Simulation summary

With r2SCAN, we obtain for Ir diffusion in bulk hcp Ru (remark: this method missed its lab check) a migration barrier of the pair of substitutional Ir and a vacancy on Ru sites of 2.61 eV.